First-principles data

cubic MgTiFe<sub>4</sub> (F-43m) was studied in DFT-LDA, where its formation enthalpy equals -0.2 eV/atom.
Within TM, tetragonal TaIrCo<sub>6</sub> (P4/mmm) (remark: doubtful) is found to have a formation enthalpy of 0.0 eV/atom.
tetragonal Ti<sub>5</sub>Rh<sub>4</sub>Pt (P4/mmm) was studied in PET-OMat-S (machine-learned potential), where its formation enthalpy equals -0.8 eV/atom.
Within DFT (PBEsol), tetragonal NbPt<sub>2</sub>Al<sub>3</sub> (P4/mmm) is found to have a formation enthalpy of -0.7 eV/atom.
tetragonal ordered ScCo<sub>2</sub>Sn<sub>0.5</sub>Ge<sub>0.5</sub> (P4/nmm) was studied in DFT-LDA (remark: doubtful: it includes the strain energy of another functional's geometry), where its formation enthalpy equals -0.5 eV/atom.
monoclinic ordered Cs<sub>0.25</sub>Rb<sub>0.25</sub>K<sub>0.5</sub>Cl (P2/m) was studied in WC, where its formation enthalpy equals -2.0 eV/atom.
rhombohedral Sc<sub>4</sub>Ag<sub>2</sub>NiAl (R-3m) was studied in AM05 (remark: doubtful: it includes the strain energy of another functional's geometry), where its formation enthalpy equals -0.3 eV/atom.
Within r2SCAN+D3(BJ), AgH4WNTe4 (I-4) is found to have a formation enthalpy of -0.1 eV/atom.
Within RPA@r2SCAN, cubic LiTiRhSn (F-43m) (remark: doubtful: it includes the strain energy of another functional's geometry) is found to have a formation enthalpy of -0.7 eV/atom.
Within SevenNet-l3i5 (machine-learned potential), monoclinic Pb<sub>2</sub>HgO<sub>2</sub>Cl<sub>2</sub> (C2/m) is found to have a formation enthalpy of -1.0 eV/atom.
orthorhombic MgSi<sub>2</sub>O<sub>5</sub> (Cmcm) was studied in DFT (r2SCAN), where its formation enthalpy equals -2.9 eV/atom.
Within DFT (r2SCAN), monoclinic W<sub>3</sub>Ta<sub>2</sub>NbAl<sub>2</sub> (Pm) is found to have a formation enthalpy of -0.1 eV/atom.